{"formula": "P63mc BeO(10-10) on I4/mcm TlInSe2(110)", "xc": "r²SCAN+rVV10 with HSE06 band edges", "VBO (BeO − TlInSe2) [eV]": -3.73, "CBO (BeO − TlInSe2) [eV]": 4.92}
{"formula": "InGaAs2(110) contacted by YAs", "xc": "r2SCAN meta-GGA", "interfacial energy per unit area (γ_int) [J/m2]": 0.598}
{"formula": "BaSn0.25Ti0.75O3/SrSnO3, (001) orientation, at the in-plane lattice constant of BaSn0.25Ti0.75O3", "xc": "a dielectric-dependent hybrid + spin-orbit coupling", "remark": "this method failed a lab check: barrier for electrons", "CBO (SrSnO3 − BaSn0.25Ti0.75O3) [eV]": 0.223}
{"formula": "Nb4V2Si5", "sg": "Ibam", "xc": "r2SCAN meta-GGA", "ρph(300 K) along the best-conducting direction (r2SCAN) [μΩ cm]": 58.33, "resistivity ratio of the least conductive to the most conductive direction at the r2SCAN level": 2.57, "phonon-limited resistivity at 77 K from the Ziman formula (r2SCAN) [μΩ cm]": 9.13, "temperature coefficient of resistivity (TCR) due to electron-phonon scattering at 300 K, calculated with r2SCAN [% per K]": 0.389, "τ_Drude (300 K, r2SCAN) [fs]": 8.1, "Drude plasma frequency calculated with r2SCAN [eV]": 2.71}
{"formula": "bilayer with BN on top of In2Se3-oct", "xc": "r²SCAN+rVV10", "areal binding energy [meV/Å^2]": 14.2, "vertical distance between the layers [angstrom]": 3.47, "interface dipole energy [eV]": -0.180}
{"formula": "Pcca BiGaO3(001) on Fd-3m Si(110)", "xc": "r²SCAN+rVV10", "work of separation per unit area [J/m2]": 1.64, "minimum distance across the interface d_min [angstrom]": 1.69, "interface dipole potential [eV]": -0.182}
{"formula": "SnSe(100) (Pnma) grown on InSb(111)A", "xc": "r²SCAN+rVV10", "work of separation per unit area [J/m2]": 0.483, "minimum distance across the interface d_min [angstrom]": 3.01}
{"formula": "cubic C(100)/GdAlO3(100) heterojunction", "xc": "r²SCAN+rVV10 with HSE06 band edges", "remark": "4f levels left out", "VBO (C − GdAlO3) [eV]": 3.49, "CBO (C − GdAlO3) [eV]": 1.96}
{"formula": "NaUN2", "sg": "R-3m", "xc": "r2SCAN meta-GGA", "magnetic moment per atom [μB/atom]": 0.0}
{"formula": "Mo2Si", "sg": "I4/mcm", "xc": "r2SCAN meta-GGA", "V/N [Å³/atom]": 14}
{"formula": "MgNi2SbO6", "sg": "R3", "xc": "r²SCAN+rVV10", "computed Eg [eV]": 0.4}
{"formula": "bilayer with WSi2N4 on top of MoSe2", "xc": "HSE06 with r²SCAN's spin-orbit shift", "computed Eg(MoSe2) [eV]": 1.79, "computed Eg(WSi2N4) [eV]": 2.73}